F diffusion into the Ir(111) surface, 1.7 F·nm⁻², most stable surface site → most stable 2.15–4.3 Å subsurface site | RPBE + harmonic transition-state theory on rescaled rev-vdW-DF2 geometries and vibrations (remark: not checked against measurements; the saddle leads to a state with a displaced host atom) | base-10 logarithm of the rate constant in s⁻¹ at 200 °C -57.7 | base-10 logarithm of the rate constant in s⁻¹ at 300 °C -45.5 | base-10 logarithm of the rate constant in s⁻¹ at 400 °C -36.9
amorphous Hf2Si2O5N2, reaction Si-O + H2 → Si-H + H-O of one molecule with one Si-O bond, at one 1.61 Å bond picked for a low transition state, with the attacked Si bonded to 3 O and 1 N, and the leaving O to 1 Si and 1 Hf at an angle of 97° to the bond | transition-state theory on r2SCAN+rVV10 (remark: not checked against measurements; a learned potential made the glass; other bonds change too; the search is unsure in glasses with a metal; includes the molecule's move from another atom, where it may react more easily; the attacked bond doesn't fully break; a higher saddle may lie on the way; no tunnelling or back reaction) | log10 of the rate constant in s⁻¹ from the pre-reaction complex at 400 °C 7.8 | log10 of the rate constant in s⁻¹ from the pre-reaction complex at 900 °C 10.2